DFT results

Q: What does optB88-vdW//rev-vdW-DF2 give for H loss from cyclo[CCHCH₂CH(O)CHCH]* to the surface, giving cyclo[CCHCHCH(O)CHCH]* + H*, on Ru(101̄5) (remark: not checked against measurements)?
A: The reaction energy at infinite separation of the adsorbed species is -0.56 eV.

Q: What does rev-vdW-DF2//r2SCAN+rVV10 give for the reaction [CH3S]* + Ru(EtCp)2 → EtCp* + [CH3S]Ru(EtCp) (Ru(EtCp)2 = bis(ethylcyclopentadienyl)ruthenium) at a full inhibitor layer of methanethiol (bound by MeSH → CH3S* + ½ H2; 6.2 per nm²), less one molecule per cell, on bare TiN(100) surface (1.78 nm² cell) (remark: not checked against measurements)?
A: The reaction energy to the fully separated products, referenced to the separated reactants is 3.89 eV.